1. P-doped 2H-MoSe2 (P63/mmc) with 1.56% of Se sites substituted (5.0×10²⁰ cm⁻³), bulk layered structure, periodically repeated neutral impurities, r2SCAN+rVV10 lattice of the pure host, spin-orbit coupling not included: LAK on r2SCAN+rVV10 geometries (remark: not checked against measurements) Fermi level penetration into the valence band (rigid bands of the pure host, same hole density) 0.244 eV, DOS at the Fermi level in the rigid-band approximation (undoped host, same hole density) 3.2e+21 per eV per cm³
2. F-43m GaAs containing 8.1×10²⁰ cm⁻³ of Be_Ga defects (3.7% of Ga sites), regularly spaced neutral dopants, constrained to the pristine r2SCAN cell, no SO coupling: HSE06 on r2SCAN geometries (remark: not checked against measurements) E_V − E_F 0.260 eV, CBM position above E_F 1.569 eV